crystal, space group, case, method, average DOS within approximately ±0.2 eV of the Fermi level [states/eV per atom]
LiIrGa2, Fm-3m, "(110) surface, 4.3 Å film", DFT (LDA), 0.391